r²SCAN gives C5H5N5O5 [C2/c] a r2SCAN gap without the coupling of 1.40 eV.